Simulation summary

| Crystal | Space group | Case | Theory | Remark | Result | experimental value |
|---|---|---|---|---|---|---|
| Ni3AuCu2Bi2 | Amm2 | - | MACE-MPA-0 (machine-learned potential) | - | formation energy from the elements 0.1 eV atom⁻¹ | - |
| PbHg4S2Se3 | Imm2, #44 | - | PET-MAD-S 1.6 (machine-learned potential) | without LO-TO splitting | highest phonon wavenumber at q = 0 (without LO–TO splitting) 237 cm⁻¹ | - |
| SbBSe | R-3m | - | r2SCAN | - | DOS within ~0.2 eV of EF 0.124 states/eV per atom | - |
| ZrNiSi3 | Cmmm | - | vdW-DF-cx | doubtful: it includes the strain energy of another functional's geometry | formation energy from the elements -0.7 eV atom⁻¹ | - |
| PdAu5Zn4 | Cmmm, #65 | - | HSEsol | - | DOS within ~0.2 eV of EF 0.239 states/eV per atom | - |
| Pd4Ag3Sn2 | C2/m, #12 | - | PBEsol | - | DOS within ~0.2 eV of EF 0.296 states/eV per atom | - |
| Ca3FeNb2O9 | P-3m1, #164 | 3 GPa | PBEsol | - | relative volume change -1.684 % | - |
| Cs2ScAlF4Cl4 | I4/mmm, #139 | same cell size and shape as Rb2ScAlF4Cl4 | HSE06 | - | average nearest-neighbor distance 2.269 angstrom; average distance from the Cs site to its 8 nearest neighbors 3.327 angstrom | - |
| CdZr3C2 | P6_3/mmc, #194 | - | r2SCAN | - | unit-cell edge length a 3.346 angstrom; unit-cell parameter c 20.62 angstrom; volumetric mass density 6.810 g/cm^3; average nearest-neighbor distance 2.440 angstrom | - |
| MoCo5Si4 | P4/mmm, #123 | - | MS-B86bl | - | magnetization M 0.4 μB/atom | - |
| Sc4Au3Zn | P4/mmm, #123 | - | BEEF-vdW | - | volume per atom 20 Å³ per atom | - |
| SbSeBr | P3m1, #156 | - | DD-RSH-CAM | - | strong optical absorption onset E_onset at 10 μm⁻¹ 2.235 eV; R(589 nm) 33.86 %; RI at 589 nm 3.741; imaginary part of the refractive index at 589 nm 0.384; RI at 193 nm 0.824; imaginary part of the refractive index at 193 nm 2.138 | - |
| Co3Ni2 | P4/mmm | - | MACE-MPA-0 (machine-learned potential) | - | formation energy from the elements 0.0 eV atom⁻¹ | - |
| Zn2Pd6B | Fm-3m, #225 | same cell size and shape as Mg2Pd6B | HSE06 | - | DOS within ~0.2 eV of EF 0.192 states/eV per atom | - |
| Ge4SPoTe2 | Fmm2, #42 | - | HSE06 | - | unit-cell edge length a 8.183 angstrom; unit-cell parameter b 11.82 angstrom; unit-cell parameter c 8.895 angstrom; volumetric mass density 6.073 g/cm^3; average nearest-neighbor distance 2.658 angstrom; shortest Po nearest-neighbour distance 2.956 angstrom | - |
| Ru3Ga | Pm-3m, #221 | - | revTPSS | - | formation energy from the elements 0.1 eV atom⁻¹ | - |
| PbCd2ZnSe4 | Pm, #6 | - | optB88-vdW | - | formation energy from the elements -0.5 eV atom⁻¹ | - |
| Sr2UZnO6 | Fm-3m, #225 | - | r2SCAN | - | volume per atom 14 Å³ per atom | - |
| ordered Na0.5Li0.5RuS3 | C2, #5 | - | r2SCAN | - | volumetric mass density 3.791 g/cm^3; average nearest-neighbor distance 2.297 angstrom; unit-cell edge length a 5.808 angstrom; unit-cell parameter b 10.29 angstrom; unit-cell parameter c 6.334 angstrom; interaxial angle β in the conventional cell 100.7 deg | - |
| LuHO2 | P21/m | on the lattice of DyHO2 | HSE06+BSE | - | index of refraction at 589 nm (excitons included) 1.954 | - |
| Sc2Al6AsP3 | Amm2 | - | r2SCAN | - | volumetric mass density 3.213 g/cm^3; average nearest-neighbor distance 2.537 angstrom; unit-cell edge length a 5.402 angstrom; unit-cell parameter b 5.402 angstrom; unit-cell parameter c 14.87 angstrom; mean distance between the Al site and its first-shell neighbors 2.856 angstrom | - |
| Hf2Ti2Cd2AlGa | Pmm2 | on the lattice of Hf2Ti2In2AlGa | HSE06 | - | DOS within ~0.4 eV of EF 0.697 states/eV per atom | - |
| LaFCl2 | R3m, #160 | 4 GPa | r²SCAN+D3(BJ) | doubtful: two programs disagree under rev-vdW-DF2 | average electron effective mass 1.54 m_e | - |
| 4H-SnS2 | P63mc | at 4 GPa | DD-RSH-CAM | - | calculated minimum direct energy gap 2.365 eV; median optical excitation energy 6.487 eV | SnS2 (CdI2 type (C6), P-3m1) at ambient pressure: smallest direct gap 2.88 eV (direct transition, optical absorption) |